Calculated properties

formula & space group & method & V/N [Å³ per atom] \\
\hline
La3TeS2 & P-3m1 & r2SCAN+rVV10 & 27.9 \\
Cu7Ag & C2/m & r2SCAN & 12.2 \\
Ag2Mn2InS6 & C2/m & r2SCAN & 19.3 \\
Rb3KZn2Sn2 & Pm & r2SCAN & 38.5 \\